r²SCAN+rVV10 run on Th5As4Te [C2/m] finished: plasma frequency ωp along a = 3.69 eV, b-axis plasma frequency = 4.01 eV, c-axis plasma frequency = 3.92 eV, largest plasma energy ħω_p along any direction = 4.02 eV